We ran GGA-PBEsol on the (110) surface of YSc4Pd5 in P4/mmm (9.4 Å film) and found that its work function Φ is 3.47 eV.
When CdSn7O8 in P4mm is calculated with rVV10, the D(E) averaged from about 0.4 eV below to about 0.4 eV above E_F is 0.099 states/eV per atom.
When ordered YAs0.2Sb0.8 (001) in I4/mmm (t_film = 15.1 Å) is calculated with r²SCAN, the D(E) averaged from about 0.2 eV below to about 0.2 eV above E_F is 0.102 states/eV per atom.
When ordered PtSe1.4S0.2Te0.4 in P-1 (close dopant pair) is calculated with rVV10, the D(E) averaged from about 0.4 eV below to about 0.4 eV above E_F is 0.331 states/eV per atom and the pair interaction energy (negative = attractive) is -0.013 eV.
When AlHfNbO6 in P42nm is calculated with r2SCAN+rVV10, the electron band mass is 1.26 m_e.
We ran r²SCAN on ordered Ba0.5Sr1.5SH2 in Cm and found that its formation energy is -1.34 eV per atom.
When Zn2IrPd5 in Cmmm is calculated with r²SCAN, the avg. distance from Zn to its 12 NNs is 2.736 Å.
We ran LDA on a 2D sheet of VSiTe in P4/nmm (2 ML) and found that its D(E) averaged from about 0.2 eV below to about 0.2 eV above E_F is 0.663 states/eV per atom.
We ran r²SCAN on TiSn3S7Se in R3m and found that its a is 7.450 Å and its unit-cell edge length c is 17.48 Å.
When Ti2CoNiGe2 in Pmc21 is calculated with GGA-PBEsol, the formation energy is -0.71 eV per atom.
When ordered Hf1.5Zr0.5Co in Pmc21 is calculated with GGA-PBEsol (remark: without LO-TO splitting), the top zone-centre optical mode is 226 cm^-1.
When CaCoRuP2 in F222 is calculated with PET-OMat-S (machine-learned potential), the average volume per atom is 15.3 Å³ per atom.